clean amorphous InGaZnO₄ surface, intact adsorbed Ru(EtCp)2, coverage = 0.86/nm2; r2SCAN on r2SCAN+rVV10 geometries (remark: one small patch, and a learned potential made the glass; a bond of the surface opens); vacuum-level shift upon adsorption (vs. the adsorbate-free surface): -1.92 eV